Computed values

magnesium orthovanadate (Mg3V2O8) [R-3m]
functional: r²SCAN
calculated min. direct gap: 3.551 eV
experiment: Mg3V2O8 (Cmce): optical gap = 3.85 eV (fundamental absorption boundary, optical absorption)

AlV2N [P6_3/mmc]
functional: r²SCAN+rVV10
DOS near E_F (about ±0.2 eV): 0.623 states/eV per atom

zinc nitride (Zn3N2) [I4/mmm]
functional: MACE-MPA-0 (machine-learned potential)
remark: without LO-TO splitting
highest optical phonon frequency at Γ: 626 cm⁻¹

AgK5O2Se [P4/mmm], on the lattice of K5AgO2Po
functional: HSE06
calculated band gap: 2.6 eV

ZnPtCu3 [C2/c]
functional: HSE06
formation energy per atom: -0.2 eV atom⁻¹

VMo3Se3Te5 [P3m1], at 1.5 GPa
functional: HSE06
calculated band gap: 0.0 eV

Zn3Cd3SSe5 [P3m1]
functional: PET-OMat-S+D3(BJ) (machine-learned potential)
atomic volume: 25 A^3/atom

Zn4AuBa5 [P4/mmm]
functional: HSE06
atomic volume: 35 A^3/atom

Pd4CeCa3 [P4/mmm]
functional: MACE-MPA-0 (machine-learned potential)
lowest optical phonon frequency at Γ (imaginary shown as negative): 40.48 cm⁻¹

ordered In0.5Al0.5N [P3m1]
functional: GGA-PBEsol
atomic volume: 13 A^3/atom

KYHfTiO6 [F-43m]
functional: r²SCAN
remark: doubtful
harmonic mean of the directional hole effective masses: 1.229 mₑ

C2H6Cd [P2_1/c]
functional: vdW-DF3-opt2
formation energy per atom: 0.0 eV atom⁻¹